Simulation summary

Calculations on Mg₂Te₃O₈ (C2/c, #15) with r2SCAN yield a Te 5s electron count per atom (filled states) of 1.4, a centroid of the occupied Te 5s PDOS (E_VBM = 0) of -8.11 eV, a Te 5p electron count per atom (filled states) of 1.9, a centroid of the occupied Te 5p PDOS (E_VBM = 0) of -4.11 eV, an O 2p electron count per atom (filled states) of 5.1 and a centroid of the occupied O 2p PDOS (E_VBM = 0) of -2.62 eV. Calculations on Cs₃Ce₂TbS₆ (C2/m, #12) with r²SCAN+rVV10 (remark: 4f levels left out) yield an E above hull of 5 meV per atom, a density of 4.66 g/cm^3 and a net magnetic moment excluding Tb 4f moments of 0.00 μB per formula unit. With r²SCAN+U, we obtain for Cs₂Cu₃VF₁₂ (C2/m, #12) a local magnetic moment on V of -0.81 Bohr magnetons. Calculations on TiRhPdGa (I4̄m2, #119) with r2SCAN yield a Ti 3d electron count per atom (filled states) of 2.8, a Ti 3d-band center vs. E_F (occupied states) of -2.65 eV, a Rh 4d electron count per atom (filled states) of 8.3, a Rh 4d-band center vs. E_F (occupied states) of -3.13 eV, a Pd 4d electron count per atom (filled states) of 9.2 and a Pd 4d-band center vs. E_F (occupied states) of -4.24 eV. With r2SCAN, we obtain for Pd8Ga2B (C2/m) an optical absorption per unit volume of a small spherical particle in water between 400 and 700 nm of 20 μm²/μm³ and an optical absorption per unit volume of a small spherical particle in water between 700 and 1350 nm of 5.4 μm²/μm³. With r2SCAN, we obtain for La₃Pt₂Al₄ (C2/m, #12) an imaginary part of the interband dielectric function at 3 eV of 9.1 and an imaginary part of the interband dielectric function at 5 eV of 7.4. With r2SCAN, we obtain for ScHfGaGe₃ (Amm2, #38) a bare intraband plasma frequency ħω_p of 5.12 eV, a smallest eigenvalue of the unscreened plasma frequency tensor of 4.10 eV, a lowest volume plasmon energy E_p of 17.15 eV, a fraction of incident sunlight absorbed by an opaque specimen of 40 %, a daylight transmittance of a 10 nm film of 20 % and a width of the hyperbolic region of 0.00 eV. With r²SCAN+rVV10, we obtain for SrH₄P₂O₆ (P1̄, #2) a bulk modulus B_0 of 34 GPa. Calculations on VFe₄Pd₁₅ (P4/mmm, #123) with r2SCAN yield a magnetization M of 0.97 μB per atom. Calculations on the 237Np Mössbauer spectrum of CsNaNpF6 (P-31c) with r2SCAN yield a neptunium isomer shift referenced to NpAl₂ of -7 mm/s. Calculations on LaCoZnGa₂ (P4/mmm, #123) with r2SCAN yield a Zn 3d electron count per atom (filled states) of 9.9, a Zn 3d-band center vs. E_F (occupied states) of -7.41 eV, a Ga 4s electron count per atom (filled states) of 1.2, a Ga 4s-band center vs. E_F (occupied states) of -6.52 eV, a Ga 4p electron count per atom (filled states) of 2.2 and a Ga 4p-band center vs. E_F (occupied states) of -2.93 eV. Calculations on GaSbTe₃ (P2₁/m, #11) with r²SCAN+rVV10 yield a C44 of 5.6 GPa, a C55 of 11.1 GPa, a C66 of 19.5 GPa, a C15 of -2.4 GPa, a C25 of -1.5 GPa and a C35 of 5.7 GPa. Calculations on KMgVBr₆ (C2/c, #15) with r²SCAN+U+rVV10 yield a K 3p electron count per atom (filled states) of 6.0, a centroid of the occupied K 3p PDOS (E_VBM = 0) of -12.24 eV, a V 3d electron count per atom (filled states) of 3.4, a centroid of the occupied V 3d PDOS (E_VBM = 0) of -1.61 eV, a Br 4p electron count per atom (filled states) of 5.6 and a centroid of the occupied Br 4p PDOS (E_VBM = 0) of -1.82 eV. With r²SCAN+rVV10, we obtain for AgHg₂PaI₆ (P3̄m1, #164) an E above hull of 54 meV per atom, an E_coh of 2.65 eV atom⁻¹, a density of 6.21 g/cm^3 and an energy of formation including the spin-orbit interaction of -0.612 eV atom⁻¹. With r2SCAN, we obtain for V₂CSe (P6₃/mmc, #194) an E_form of -0.65 eV atom⁻¹. Calculations on Cs2Mg2Te2Se (C2/m) with r²SCAN+rVV10 shifted to the HSE06 gap yield a direct optical absorption onset E_onset at 1 μm⁻¹ of 3.56 eV, a computed E_onset − E_g of 0.30 eV, a direct optical absorption onset E_onset at 10 μm⁻¹ of 3.96 eV, an α_dir(589 nm) of 0.00 per μm and an ideal solar cell efficiency for a 0.5 μm thick absorber with direct absorption only of 1.5 %.